Within DFT-r2SCAN, a neutral W-site vacancy (v(W)) in tetragonal VWIr2 (P4/mmm, tetragonal) (32-atom cell) is found to have a mean radial displacement of the defect's first coordination shell (positive outward) of -0.016 Å and a max. displacement of host atoms of 0.039 Å.

Within DFT-r2SCAN, a neutral Au-site vacancy (VAu) (site 1 of 2) in tetragonal Ca8PdAu5 (I-4, tetragonal) (28-atom cell) is found to have a mean radial displacement of the defect's first coordination shell (positive outward) of 0.058 Å and a max. displacement of host atoms of 0.143 Å.

Within DFT-r2SCAN, a neutral Pd-site vacancy (VPd) in orthorhombic KNaPdS2 (Cmc2_1, orthorhombic) (50-atom cell) is found to have a mean radial displacement of the defect's first coordination shell (positive outward) of 0.235 Å and a max. displacement of host atoms of 0.276 Å.

A neutral Al vacancy in YSc2AlN4 (R-3m) (32-atom cell) was studied in DFT-r2SCAN, where its mean radial displacement of the defect's first coordination shell (positive outward) equals 0.126 Å and its max. displacement of host atoms equals 0.133 Å.

A neutral Sr vacancy in SrGeN2 (I-42d) (32-atom cell) was studied in DFT-r2SCAN, where its mean radial displacement of the defect's first coordination shell (positive outward) equals 0.043 Å and its max. displacement of host atoms equals 0.397 Å.

Within r2SCAN+D3(BJ), a neutral Se-site vacancy (VSe) (site 1 of 3) in hexagonal Nb2SSe3 (P-6m2, hexagonal) (36-atom cell) is found to have a mean radial displacement of the defect's first coordination shell (positive outward) of 0.256 Å and a max. displacement of host atoms of 0.609 Å.

Within DFT-r2SCAN, a neutral Au antisite on the Sc site (AuSc) (next to 4 Au, 4 Pt and 6 Sc) in orthorhombic Sc4PtAu3 (Pmmm, orthorhombic) (32-atom cell) is found to have a mean radial displacement of the defect's first coordination shell (positive outward) of 0.035 Å and a max. displacement of host atoms of 0.450 Å.

A neutral O-site vacancy (VO) (next to 1 Mo) in orthorhombic MoIn2SbO8 (Cmmm, orthorhombic) (24-atom cell) was studied in DFT-r2SCAN (remark: not the ground state; doubtful: the result may have an error that comes from the set-up or the analysis), where its mean radial displacement of the defect's first coordination shell (positive outward) equals 0.099 Å.

Within DFT-PBEsol, a neutral Fe antisite on the Zr site (FeZr) (13-fold site) in hexagonal Zr6FeAl2 (P-62m, hexagonal) (27-atom cell) is found to have a mean radial displacement of the defect's first coordination shell (positive outward) of -0.057 Å and a max. displacement of host atoms of 0.168 Å.

Within DFT-r2SCAN, a neutral Te-site vacancy (VTe) (site 2 of 2) in rhombohedral Y8Si3PTe4 (R-3m, rhombohedral) (32-atom cell) is found to have a mean radial displacement of the defect's first coordination shell (positive outward) of -0.024 Å and a max. displacement of host atoms of 0.050 Å.

Within DFT-r2SCAN, a neutral In-site vacancy (VIn) (site 3 of 5) in triclinic In5AlN5As (P1, triclinic) (24-atom cell) is found to have a mean radial displacement of the defect's first coordination shell (positive outward) of 0.215 Å and a max. displacement of host atoms of 0.337 Å.

Within r2SCAN+D3(BJ), a neutral Ga vacancy (site 2 of 5) in InGa5Se5S (Cm) (36-atom cell) is found to have a mean radial displacement of the defect's first coordination shell (positive outward) of 0.050 Å and a max. displacement of host atoms of 0.702 Å.

Within DFT-r2SCAN, a neutral Hf antisite on the Pt site (HfPt) in cubic MgHfPtPd (F-43m, cubic) (32-atom cell) is found to have a mean radial displacement of the defect's first coordination shell (positive outward) of 0.115 Å and a max. displacement of host atoms of 0.122 Å.

Within DFT-r2SCAN, a neutral Ni-site vacancy (VNi) (next to 12 Ni) in cubic TaNi7 (Fm-3m, cubic) (32-atom cell) is found to have a mean radial displacement of the defect's first coordination shell (positive outward) of -0.015 Å and a max. displacement of host atoms of 0.015 Å.

Within DFT-r2SCAN, a neutral Pd antisite on the Mg site (PdMg) in tetragonal MgPt4PdSb (P4/mmm, tetragonal) (28-atom cell) is found to have a mean radial displacement of the defect's first coordination shell (positive outward) of -0.010 Å and a max. displacement of host atoms of 0.015 Å.

Within DFT-r2SCAN, a neutral Sb antisite on the Bi site (SbBi) in orthorhombic Cs4Cu2SbBi (Amm2, orthorhombic) (32-atom cell) is found to have a mean radial displacement of the defect's first coordination shell (positive outward) of -0.077 Å and a max. displacement of host atoms of 0.080 Å.

A neutral In antisite on the Sb site (InSb) (4-fold site) in triclinic Au5Ag2In6Sb2 (P1, triclinic) (30-atom cell) was studied in DFT-PBEsol, where its mean radial displacement of the defect's first coordination shell (positive outward) equals -0.005 Å and its max. displacement of host atoms equals 0.063 Å.

A neutral Mg-site vacancy (VMg) (next to 8 Mg, 2 Sc and 2 Zr) in monoclinic Mg3ScZr2 (C2/m, monoclinic) (36-atom cell) was studied in DFT-r2SCAN, where its mean radial displacement of the defect's first coordination shell (positive outward) equals 0.002 Å and its max. displacement of host atoms equals 0.061 Å.

A neutral Pt-on-Si antisite (9-fold site) in Pt2NiSi4 (R-3m) (28-atom cell) was studied in DFT-r2SCAN, where its mean radial displacement of the defect's first coordination shell (positive outward) equals 0.020 Å and its max. displacement of host atoms equals 0.249 Å.

Within DFT-r2SCAN, a neutral Ti-site vacancy (VTi) (next to 12 Fe, 3 Pt and 1 Ti) in trigonal Ti3Fe8Pt (P3m1, trigonal) (36-atom cell) (remark: doubtful) is found to have a mean radial displacement of the defect's first coordination shell (positive outward) of -0.018 Å and a max. displacement of host atoms of 0.111 Å.

A neutral Ca-on-I antisite in KCa2O6I (R3) (40-atom cell) was studied in DFT-r2SCAN, where its mean radial displacement of the defect's first coordination shell (positive outward) equals 0.201 Å and its max. displacement of host atoms equals 0.623 Å.

Within DFT-HSE06, a neutral Al vacancy (site 2 of 2) in GaAl6As7 (R3) (56-atom cell) is found to have a mean radial displacement of the defect's first coordination shell (positive outward) of -0.048 Å and a max. displacement of host atoms of 0.084 Å.

A neutral Zr antisite on the Nb site (ZrNb) in trigonal Zr3NbAl2C2 (P3m1, trigonal) (32-atom cell) was studied in DFT-r2SCAN, where its mean radial displacement of the defect's first coordination shell (positive outward) equals 0.040 Å and its max. displacement of host atoms equals 0.135 Å.

A neutral As-site vacancy (VAs) (5-fold site) in tetragonal Sr2Cu4GeAs3 (P-4m2, tetragonal) (30-atom cell) was studied in DFT-r2SCAN, where its mean radial displacement of the defect's first coordination shell (positive outward) equals -0.076 Å and its max. displacement of host atoms equals 0.294 Å.